First-principles data

Calculations on neutral C in an interstitial position (Cᵢ) in Hf₅Al₂N₃ (space group R-3m, #166) (40-atom cell) with OFR2 yield a density of states within about 0.4 eV of the Fermi energy of 0.337 states/eV per atom. With SCAN, we obtain for Zr substituting for Y (next to 12 Si) in Y2PtSi3 (space group P6/mmm) (1 in 8) (remark: doubtful: it includes the strain energy of another functional's geometry) a ΔE_sub of 0.89 eV. With r²SCAN+rVV10, we obtain for a neutral S-site vacancy (V_S) (site 6 of 8) in ZrNb₂MoS₈ (space group P3m1, #156) (36-atom cell) (remark: doubtful: the cells may differ in a second way, such as a distortion that only some of them made, so their differences needn't come from the stated change) a density of states within about 0.4 eV of the Fermi energy of 0.369 states/eV per atom and an electron spin polarization in an energy window around E_F of -17.29 %. Calculations on the (001) surface of Mg4YAg (space group Pmma) (7.6 Å film) with DFT-HSE06 yield a density of states within about 0.2 eV of the Fermi energy of 0.683 states/eV per atom. With DFT-PBEsol, we obtain for a neutral Cu vacancy (site 1 of 5) in CoAgCu5 (space group I4mm) (35-atom cell) a density of states within about 0.4 eV of the Fermi energy of 0.568 states/eV per atom, an electron spin polarization in an energy window around E_F of -49.10 %, a cell spin magnetic moment of 8.449 μ_B and a highest spin moment of any atom of 1.688 μ_B. With r²SCAN+SOC, we obtain for the (110) surface of MgTiAu4 (space group P4/mmm) (9.6 Å film) a density of states within about 0.2 eV of the Fermi energy of 0.712 states/eV per atom. Calculations on the (10-10) facet of Ca₂IrZn₆ (space group P-3m1, #164) (9.6 Å film) with DFT-PBEsol (remark: doubtful) yield a density of states within about 0.2 eV of the Fermi energy of 0.438 states/eV per atom. Calculations on Mn substituting for Cu (site 1 of 2) in FrRbCu2Te2 (space group Cm) (1 in 12) with r²SCAN+rVV10 (remark: doubtful: it includes the strain energy of another functional's geometry) yield a ΔE_sub of 0.60 eV. Calculations on K₂AgAuC₄ (space group Pmmm, #47) with DFT (LDA) (remark: doubtful: it includes the strain energy of another functional's geometry) yield a ΔH_mix relative to KAgC₂ (P42/mmc) and KAuC₂ (P42/mmc) of -1.896 meV/atom. With optB88-vdW, we obtain for a Mo-for-Pt substitution (Mo_Pt) in L12 Pt₃Ag (1 in 24) a density of states within about 0.4 eV of the Fermi energy of 0.807 states/eV per atom. Calculations on SrPb₂C₃O₉ (space group C2, #5) with DFT-r2SCAN yield an effective mass of electrons of 1.15 m_0. Calculations on ordered Cd₀.₇₅Zn₀.₂₅Te₀.₂₅Se₀.₇₅ (space group Cm, #8) with DFT-PBEsol yield a density of 5.722 g/cm³, a ⟨d_NN⟩ of 2.540 Å, a cell length a of 8.600 Å, a lattice constant b of 8.564 Å, a unit-cell edge length c of 7.396 Å and an angle between the a and c axes of the conventional cell of 125.2 °. With MACE-MPA-0 (machine-learned potential), we obtain for Ni₂CuAl₅ (space group R3m, #160) a C44 of 44.99 GPa, a Voigt-Reuss-Hill Poisson ratio ν_VRH of 0.339, an isotropic aggregate V_P of 5.744 km/s, a transverse sound velocity v_t of the polycrystalline aggregate of 2.835 km/s and a Debye characteristic temperature from elastic data of 393.3 K. With DFT-r2SCAN, we obtain for a vanadium-for-Zr substitution in HfZrMoZn (space group P4mm, #99) (1 in 8) a density of states within about 0.4 eV of the Fermi energy of 0.808 states/eV per atom. Calculations on HgZn₂SSe₂ (space group I-4m2, #119) with AM05 yield an effective mass of electrons of 0.06 m_0. Calculations on an O-for-S substitution (O_S) in TaS₂ (space group R-3m, #166) (3.12% O) with TM (remark: doubtful: a reported test of magnetic order or of stability may not show what is said of it) yield a density of states within about 0.4 eV of the Fermi energy of 0.350 states/eV per atom.